Computed values

diamond cubic Si (Fd-3m), neutral Li interstitial, 32-atom cell | PBE | largest displacement of a host atom: 0.086 Å
MgLaAuAl (F4̄3m, No. 216) | PET-OMat-S (machine-learned potential) (remark: without LO-TO splitting) | highest-frequency Γ mode without LO–TO splitting: 212 cm^-1
ordered Hf₀.₅Zr₀.₅N (C2/m, No. 12) | MS2 | average DOS within approximately ±0.4 eV of the Fermi level: 0.312 states/eV per atom
Pt3S2Se4 (P3m1), Br substituting for Se (site 4 of 4), 25% Br | PBE | average DOS within approximately ±0.4 eV of the Fermi level: 0.435 states/eV per atom
(112̄0) ordered In₀.₅Ga₀.₅As₀.₅Sb₀.₅ surface (R3m, No. 160), 8.8 Å film | PET-OMAD-S (machine-learned potential) | specific surface energy: 0.36 J m-2
(101̄0) CdSn₂Te₃ surface (P3̄m1, No. 164), 7.8 Å film | PBE | specific surface energy: 0.24 J m-2
(112̄0) CSi₃ surface (R3m, No. 160), 5.0 Å film | PBEsol | average distance from each atom to its closest neighbor: 1.982 Å | slab thickness d between the centres of the outermost atoms: 4.492 Å | shortest interatomic distance: 1.811 Å
D022 niobium trialuminide | LDA | average volume per atom: 15.3 Å^3/atom